Calculated properties

When BiPd (Cmc21) (structure optimized with r2SCAN, axes chosen so that c > a > b) is calculated with DFT-r2SCAN, the ballistic conductance per area (across the (111) plane) is 0.519 ×10¹⁵ S/m². We ran DFT-PBEsol on Pt2Mo-type VNi2 (Immm) (remark: not checked against measurements) and found that its ballistic conductance per area (across the (111) plane) is 1.35 ×10¹⁵ S/m² and its ballistic conductance per area (mean over all planes) is 1.12 ×10¹⁵ S/m². When LaRu2Si2 (I4/mmm) (r2SCAN structure) is calculated with DFT-HSE06, the ballistic conductance per area (across the (001) plane) is 0.593 ×10¹⁵ S/m², the ballistic conductance per area (across the (100) plane) is 0.330 ×10¹⁵ S/m², the ballistic conductance per area (across the (110) plane) is 0.350 ×10¹⁵ S/m², the ballistic conductance per area (across the (101) plane) is 0.383 ×10¹⁵ S/m² and the ballistic conductance per area (across the (111) plane) is 0.355 ×10¹⁵ S/m². We ran DFT-r2SCAN on TlBi2 (P6/mmm) (r2SCAN structure) (remark: without dispersion, so weakly bound layers or chains may lie too far apart; the lattice has imaginary phonons at 295 K in one or more functionals) and found that its ballistic conductance per area (across the (0001) plane) is 0.711 ×10¹⁵ S/m², its ballistic conductance per area (across the (10-10) plane) is 0.603 ×10¹⁵ S/m², its ballistic conductance per area (across the (11-20) plane) is 0.631 ×10¹⁵ S/m² and its ballistic conductance per area (across the (10-11) plane) is 0.772 ×10¹⁵ S/m².